Calculated properties

Crystal; Space group; Case; Theory; Surface energy per unit area [J/m^2]
Y3C(010) surface; #71; 7.4 Å thin film; DFT (r2SCAN); 0.85